Computed values

| compound | symmetry | case | method | remark | result |
|---|---|---|---|---|---|
| rhombohedral GeSb2S2Te2 | R3m, No. 160 | Cl(Te) (6-fold site), Cl doping level: 12.5% | rVV10 | - | lattice constant a 4.117 Å; lattice constant c 40.17 Å; mean distance from the doped site to its 6 nearest neighbours 3.177 Å; change in volume per atom -0.749 % |
| monoclinic WMoN(110) slab | P2/m, No. 10 | 4.9 Å thick | r2SCAN | doubtful | density of states within about 0.2 eV of the Fermi level 0.445 states/eV per atom |
| NiCu2Al | P3m1 | (11-20) surface, 4.0 Å film | PBE | - | density of states within about 0.2 eV of the Fermi level 0.851 states/eV per atom |
| orthorhombic PdSi | - | - | MS2 | - | density of states within about 0.4 eV of the Fermi level 0.254 states/eV per atom |